Calculated properties

## monoclinic hafnium oxide, Mo interstitial, N↑ − N↓ equivalent to 2 μB at q = +4 and 1 μB at q = +3
r2SCAN meta-GGA results
remark: the spin is unsure; an unsure charge correction; the host also self-traps holes; such energies were too low in their lab check
vertical emission energy for radiative hole capture at charge state +3: 0.51 eV
vertical hole photoionization energy of the defect in charge state +4: 2.08 eV